Computed values

The band of the Si-O stretch of OH bonded to Si (mixed with the motion of the slab's own bonds; the 2nd highest in wavenumber of 3 such; 3 modes per cell) at the reacting site after the step O-H* + O-Ru(C5H5)* → (O)2Ru* + CpH (earlier: RuCp2 binds at O-H and loses Cp as CpH) on a-SiO2 (4.1 OH/nm²) (in-plane cell area of 1.5 nm²) was studied in rev-vdW-DF2 (remark: one small patch, and a learned potential made the glass; the product may have lower forms), where its bond length averaged over the stretching bonds equals 1.636 Å.